{"formula": "CaCl6Np", "sg": "R-3", "xc": "r2SCAN+rVV10", "minimum Np–Cl interatomic distance [Å]": 2.61, "minimum Ca–Cl interatomic distance [Å]": 2.73}
{"formula": "BeH12N6Na4", "sg": "Fdd2", "xc": "r2SCAN", "minimum N–H interatomic distance [Å]": 1.02, "minimum Be–N interatomic distance [Å]": 1.74, "minimum Na–N interatomic distance [Å]": 2.38}